r²SCAN gives Sr3Mg7Pt4 (space group C2/m, #12) (remark: metallic, and in good metals electrons carry most of the heat) a bulk over shear modulus of 2.26, a longitudinal sound speed of 3.80 km/s, a transverse sound speed of 2.00 km/s, a mean sound speed of 2.24 km/s, a Debye temperature of 235 K and a minimum lattice thermal conductivity of 0.54 W/(m K).

r²SCAN predicts that K3O(NO2) (space group I4cm, #108) has a bulk over shear modulus of 1.94, a longitudinal sound speed of 4.31 km/s, a transverse sound speed of 2.38 km/s, a mean sound speed of 2.65 km/s, a Debye temperature of 296 K and a minimum lattice thermal conductivity of 0.71 W/(m K).

r2SCAN+rVV10 predicts that C12H10O2 (space group P-1) has a bulk over shear modulus of 2.03, a longitudinal sound speed of 3.98 km/s, a transverse sound speed of 2.17 km/s, a mean sound speed of 2.42 km/s, a Debye temperature of 352 K and a minimum lattice thermal conductivity of 1.1 W/(m K).

r²SCAN gives TiMoC2 (space group R-3m, #166) (remark: metallic, and in good metals electrons carry most of the heat) a bulk over shear modulus of 1.42, a longitudinal sound speed of 9.37 km/s, a transverse sound speed of 5.65 km/s, a mean sound speed of 6.24 km/s, a Debye temperature of 858 K and a minimum lattice thermal conductivity of 2.4 W/(m K).

r²SCAN gives BaCa2Al (space group P4mm, #99) (remark: metallic, and in good metals electrons carry most of the heat) a bulk over shear modulus of 1.71, a longitudinal sound speed of 3.69 km/s, a transverse sound speed of 2.11 km/s, a mean sound speed of 2.35 km/s, a Debye temperature of 206 K and a minimum lattice thermal conductivity of 0.38 W/(m K).

r²SCAN predicts that ordered CaCuAs0.5P0.5 (space group P-6m2, #187) has a bulk over shear modulus of 1.43, a longitudinal sound speed of 5.66 km/s, a transverse sound speed of 3.40 km/s, a mean sound speed of 3.76 km/s, a Debye temperature of 419 K and a minimum lattice thermal conductivity of 0.97 W/(m K).

r2SCAN+rVV10 predicts that Zn2(O2)F4 (space group C2/m, #12) has a bulk over shear modulus of 2.17, a longitudinal sound speed of 3.72 km/s, a transverse sound speed of 1.99 km/s, a mean sound speed of 2.22 km/s, a Debye temperature of 284 K and a minimum lattice thermal conductivity of 0.79 W/(m K).

r²SCAN gives Na2Zn2TeO6 (space group C2/m, #12) a bulk over shear modulus of 1.90, a longitudinal sound speed of 5.48 km/s, a transverse sound speed of 3.05 km/s, a mean sound speed of 3.40 km/s, a Debye temperature of 442 K and a minimum lattice thermal conductivity of 1.2 W/(m K).

r²SCAN predicts that Sc6AgTe2 (space group P-62m) (remark: metallic, and in good metals electrons carry most of the heat) has a bulk over shear modulus of 1.76, a longitudinal sound speed of 5.06 km/s, a transverse sound speed of 2.88 km/s, a mean sound speed of 3.20 km/s, a Debye temperature of 337 K and a minimum lattice thermal conductivity of 0.75 W/(m K).

r²SCAN predicts that HfZr2Ni3Al3 (space group Amm2, #38) (remark: metallic, and in good metals electrons carry most of the heat) has a bulk over shear modulus of 2.06, a longitudinal sound speed of 5.86 km/s, a transverse sound speed of 3.19 km/s, a mean sound speed of 3.55 km/s, a Debye temperature of 423 K and a minimum lattice thermal conductivity of 1.1 W/(m K).

r²SCAN predicts that Pt3AuAs8 (space group R-3, #148) (remark: metallic, and in good metals electrons carry most of the heat) has a bulk over shear modulus of 1.88, a longitudinal sound speed of 4.77 km/s, a transverse sound speed of 2.66 km/s, a mean sound speed of 2.96 km/s, a Debye temperature of 333 K and a minimum lattice thermal conductivity of 0.80 W/(m K).

r²SCAN gives LaMg2Sn (space group P4/mmm, #123) (remark: metallic, and in good metals electrons carry most of the heat) a bulk over shear modulus of 1.32, a longitudinal sound speed of 4.49 km/s, a transverse sound speed of 2.76 km/s, a mean sound speed of 3.04 km/s, a Debye temperature of 302 K and a minimum lattice thermal conductivity of 0.62 W/(m K).